Simulation summary

DFT (r2SCAN) gives interstitial H in amorphous In-Ge oxide (In:Ge = 5:1) (charge +1, as a hydroxyl whose O is bonded to In at 2.09 Å, In at 2.23 Å, In at 2.50 Å, with the next O 1.81 Å from H) (remark: a learned potential made the glass; this method's wavenumbers just missed their lab check) an ω(O-H), harmonic stretch of 3446 cm-1, an O-H bond length of 0.979 Å and a H Bader charge of 0.62 e. DFT (r2SCAN) predicts that interstitial H in amorphous In2O3 (in cells of 150 atoms) (in charge state +1, bonded as H–O(In)3 with O–In distances 2.20, 2.24, 2.33 Å, next O 2.14 Å from H) (remark: a learned potential made the glass; this method's wavenumbers just missed their lab check) has an ω(O-H), harmonic stretch of 3506 cm-1, an O-H bond length of 0.979 Å and a H Bader charge of 0.60 e. DFT (r2SCAN) gives H_i defect in amorphous In-Si-Zn oxide, cation ratio In:Si:Zn = 3:1:2 (charge +1, H bonded to an O whose neighbours are Zn at 2.05 Å, In at 2.21 Å, In at 2.65 Å, next O at 1.72 Å from the H) (remark: a learned potential made the glass; this method's wavenumbers just missed their lab check) an ω(O-H), harmonic stretch of 3274 cm-1, an O-H bond length of 0.986 Å and a H Bader charge of 0.60 e. DFT (r2SCAN) predicts that a-In-Zn-O (In:Zn = 1:3) containing an H_i defect (q = +1, hydroxyl with O–Zn = 1.94 Å and O–In = 2.07 Å, next O at 1.65 Å from H) (remark: a learned potential made the glass; this method's wavenumbers just missed their lab check) has an ω(O-H), harmonic stretch of 2983 cm-1, an O-H bond length of 1.001 Å and a H Bader charge of 0.62 e. DFT (r2SCAN) gives a-In-Sn-O (In:Sn = 9:1) containing an H_i defect (in charge state +1, bonded as H–O(In)3 with O–In distances 2.27, 2.28, 2.29 Å, next O 1.63 Å from H) (remark: a learned potential made the glass; this method's wavenumbers just missed their lab check) an ω(O-H), harmonic stretch of 3043 cm-1, an O-H bond length of 0.997 Å and a H Bader charge of 0.60 e. DFT (r2SCAN) gives interstitial H in amorphous Sn-Zn oxide (Sn:Zn = 1:2) (charge +1, as a hydroxyl whose O is bonded to Zn at 2.07 Å, Sn at 2.17 Å, Zn at 2.27 Å, with the next O 1.96 Å from H) (remark: a learned potential made the glass; this method's wavenumbers just missed their lab check) an ω(O-H), harmonic stretch of 3443 cm-1, an O-H bond length of 0.982 Å and a H Bader charge of 0.61 e. DFT (r2SCAN) predicts that hydrogen interstitial in a-SnO2 (q = +1, hydroxyl site: O coordinated by Sn (2.07 Å), Sn (2.07 Å), next O 1.37 Å away from H) (remark: a learned potential made the glass; this method's wavenumbers just missed their lab check) has an ω(O-H), harmonic stretch of 1907 cm-1, an O-H bond length of 1.068 Å and a H Bader charge of 0.64 e. DFT (r2SCAN) predicts that interstitial H in amorphous In-Sn oxide (In:Sn = 5:1) (charge -1, as a hydroxyl whose O is bonded to In at 2.06 Å, In at 2.06 Å, with the next O 1.41 Å from H) (remark: a learned potential made the glass; this method's wavenumbers just missed their lab check) has an ω(O-H), harmonic stretch of 2017 cm-1, an O-H bond length of 1.056 Å and a H Bader charge of 0.64 e. DFT (r2SCAN) predicts that H_i defect in amorphous In-Ga-Mg oxide, cation ratio In:Ga:Mg = 1:1:1 (q = +1, hydroxyl with O–Ga = 1.84 Å and O–In = 2.12 Å, next O at 1.55 Å from H) (remark: a learned potential made the glass; this method's wavenumbers just missed their lab check) has an ω(O-H), harmonic stretch of 2692 cm-1, an O-H bond length of 1.015 Å and a H Bader charge of 0.63 e. DFT (r2SCAN) predicts that a-In-Si-O (In:Si = 14:1) containing an H_i defect (in charge state +1, bonded as H–O(In)3 with O–In distances 2.18, 2.26, 2.51 Å, next O 1.68 Å from H) (remark: a learned potential made the glass; this method's wavenumbers just missed their lab check) has an ω(O-H), harmonic stretch of 3080 cm-1, an O-H bond length of 0.996 Å and a H Bader charge of 0.59 e.